At the DFT-HSE06 level, Zn-doped wurtzite AlN with 6.25% cation substitution and compensating N vacancies on 2.08% of N sites (zero stress, one Al45Zn3N47 special quasirandom structure (SQS)) (remark: this method missed its lab check) shows a calculated band gap (counting any defect levels) of 2.71 eV.

According to PBEsol on HSE06 geometries, the Ge self-interstitial (Ge(i)) in zinc-blende SiGe (an ordered alloy, charge +1, spin 1/2, about Cs symmetry, nucleus: Si with 4 Ge at 2.40 to 2.51 Å and 1 Si at 2.44 Å, 2.44 Å from the atom with the most spin, mean of 2 alike) (remark: this charge is never the stable one; the isotropic part lacks core polarization) has an isotropic ²⁹Si hyperfine coupling a of -39.4 MHz and an axial ²⁹Si hyperfine coupling b (A∥ = a + 2b) of -1.87 MHz.

At the LAK on r²SCAN geometries level, an O atom (bonded to 1 In, 1 Ga and 2 Zn; 2.90 Å from the defect) (the lower in coupling of 2 such) at an O vacancy (charge 0; the missing O was bonded to 1 In, 1 Ga and 1 Zn; nearest metals Ga at 1.5 Å, Zn at 1.6 Å, In at 2.2 Å, Zn at 3.3 Å and Zn at 3.4 Å) in amorphous In-Ga-Zn-O (In:Ga:Zn = 2:1:2) (remark: such values missed their lab check; a learned potential made the glass) shows a quadrupole coupling C_Q of ¹⁷O of 1.92 MHz.

According to B2GP-PLYP-D3(BJ)//ωB97X-D3(BJ), the gas-phase dissociative electron attachment e⁻ + Hf(NMe2)3(OH) → Hf(NMe2)3 + OH⁻ (remark: not checked against measurements) has a thermochemical threshold energy at 0 K of 4.08 eV.

According to LAK on r²SCAN geometries, chlorine-doped β-Ga2O3 (C2/m) at a doping level of 6.3×10²⁰ cm⁻³ (1.11% of the oxygen sites) (periodic array of neutral dopants, site beside 3 Ga (1 of them tetrahedral), at the undoped r2SCAN lattice, no spin-orbit coupling) (remark: the same calculation in HSE06 missed its lab check) has a calculated change in the band gap on doping (between the host-like band edges) of 0.007 eV.

According to r²SCAN-D4//ωB97X-D3(BJ), gaseous AlF(OH) (name: fluoro(hydroxo)aluminium) (remark: not checked against measurements) has a vertical ionization energy of 8.93 eV, an adiabatic ionization energy of 8.08 eV, a vertical electron affinity of 1.22 eV, an adiabatic electron affinity of 1.47 eV and an anion vertical detachment energy of 1.74 eV.

According to rev-vdW-DF2, the Br_Ir defect 3.8 Å below the Ir(100) surface (remark: this method missed its lab check on pure metals; the real surface reconstructs, unlike this one) has a substitution energy (Br taken from gaseous HBr minus ½ H2, Ir returned to solid Ir) of 4.68 eV.

According to transition-state theory on HSE06-D3(BJ)//r²SCAN+rVV10 with a ωB97M-V cluster correction, the etch step (*N)2(*NH)SiF + FNO(g) → (*N)2SiF2 + *NH(NO) (FNO breaking the Si-N back bond (to *NH)) on Si3N4(0001) (β phase) covered by NH2 at 6.0 per nm² and NH at 6.0 per nm² (periodic surface cell, 1.50 nm² in area) (remark: r2SCAN+rVV10 missed its lab check on barriers; a lower path may exist) has a log10 of the rate of crossing the barrier in s⁻¹ (from the gas at 1 Torr, per free site, 25 °C) of -21.7, a log10 of the rate of crossing the barrier in s⁻¹ (from the gas at 1 Torr, per free site, 250 °C) of -12.4, a log10 of the rate of crossing the barrier in s⁻¹ (from the gas at 1 Torr, per free site, 600 °C) of -7.3 and a log10 of the rate constant of crossing the barrier in s⁻¹ (from the adsorbed state, 25 °C) of -12.0.